Simulation summary

Calculations on a vacancy of Si next to a vacancy of Si in 4H-SiC (space group P63mc) (on the hexagonal site of Si and the hexagonal site of Si, net spin 6 μB at charge -2 and 5 μB at charge -3, in a metastable form at charge -2) with DFT (r2SCAN) (remark: the same atoms are lower as another defect; the spin is unsure; the pair isn't bound at some charges; such values missed their lab check) yield an emission linewidth at 0 K for electron capture by the -2 charge state of 0.31 eV and an emission linewidth at 0 K for hole capture by the -3 charge state of 0.31 eV.
Calculations on vanadium at the hafnium position in baddeleyite-type HfO2 (total magnetic moment 1 μB for q = 0 and 2 μB for q = -1) with HISS (remark: such values missed their lab check) yield an emission linewidth at 0 K for electron capture by the 0 charge state of 0.64 eV.
With hybrid DFT (HSE06), we obtain for the complex formed by a tin substitutional and a sulfur substitutional (Sn_Si–S_Si) in diamond cubic Si (space group Fd-3m) (total magnetic moment 0 μB for q = +2 and 1 μB for q = +1) (remark: such values missed their lab check) an emission linewidth at 0 K for electron capture by the +2 charge state of 0.06 eV and an emission linewidth at 0 K for hole capture by the +1 charge state of 0.07 eV.
Calculations on silver at the silicon position (Ag_Si) in β-Si3N4 (total magnetic moment 2 μB for q = -1 and 1 μB for q = -2) with hybrid DFT (HSE06) (remark: such values missed their lab check) yield an emission linewidth at 0 K for electron capture by the -1 charge state of 0.49 eV and an emission linewidth at 0 K for hole capture by the -2 charge state of 0.47 eV.